{"formula": "In₂Ga₄O₉", "sg": "C2/m", "case": "(100) slab", "xc": "PBEsol", "ionization energy [eV]": 6.76}
{"formula": "Ag₂HgGeS₄", "sg": "Pc", "case": "(010) slab", "xc": "r²SCAN", "ionization energy [eV]": 5.94}
{"formula": "CuHg₂BS₄", "sg": "Pmn2₁", "case": "(110) slab", "xc": "r²SCAN", "ionization energy [eV]": 5.47}
{"formula": "Mn₃(PO₄)₂", "sg": "P2₁/c", "case": "(100) slab", "xc": "r2SCAN+rVV10", "ionization energy [eV]": 6.07}
{"formula": "Sb₄As₂Se₃", "sg": "P3̄m1", "case": "(0001) slab", "xc": "r2SCAN+rVV10", "ionization energy [eV]": 5.26}
{"formula": "HfSnO₄", "sg": "Cmmm", "case": "(100) slab", "xc": "r²SCAN", "ionization energy [eV]": 7.65}
{"formula": "K2CO3", "sg": "P63/mmc", "case": "(0001) surface", "xc": "r²SCAN", "ionization energy [eV]": 3.18}
{"formula": "cadmium ferrite (CdFe₂O₄)", "case": "(311) slab", "xc": "r2SCAN+U", "ionization energy [eV]": 5.32}
{"formula": "InAsTe₃", "sg": "P2₁/c", "case": "(201) slab", "xc": "r²SCAN", "ionization energy [eV]": 4.93}
{"formula": "MgSeO₄", "sg": "Cmcm", "case": "(011) slab", "xc": "r²SCAN", "ionization energy [eV]": 8.28}
{"formula": "AuScO₂", "sg": "P6₃/mmc", "case": "(101̄0) slab", "xc": "r²SCAN", "ionization energy [eV]": 5.22}
{"formula": "Ag₂MgSiSe₄", "sg": "Pc", "case": "(010) slab", "xc": "r²SCAN", "ionization energy [eV]": 5.86}
{"formula": "spinel ZnFeCrO₄", "sg": "Imma", "case": "(110) slab", "xc": "r2SCAN+U", "ionization energy [eV]": 5.02}
{"formula": "CeSiO₄", "sg": "I4₁/amd", "case": "(100) slab", "xc": "r²SCAN", "ionization energy [eV]": 7.34}
{"formula": "wurtz-stannite Li₂CdGeS₄", "case": "(010) slab", "xc": "r²SCAN", "ionization energy [eV]": 6.28}
{"formula": "Sr₃SnCl₈", "sg": "I4/mmm", "case": "(112) slab", "xc": "r²SCAN", "ionization energy [eV]": 7.08}